otherwise H-covered Si(001)-2×1 with unrebonded SB steps, reaction Si3H8(g) → SiH(SiH3)2* + H* (dissociative adsorption) at two neighbouring atoms of a step's edge (bare Si and bare Si), 4.73 nm² cell
functional: r²SCAN+rVV10
remark: its electronic state is in doubt
TS distance between the two Si atoms that become bonded: 4.92 Å
R(H-Si) in the transition-state geometry, new bond: 1.62 Å
transition-state interatomic distance of the Si–H bond broken in the reaction: 2.00 Å
lower bound on the TS imaginary frequency: 379 cm-1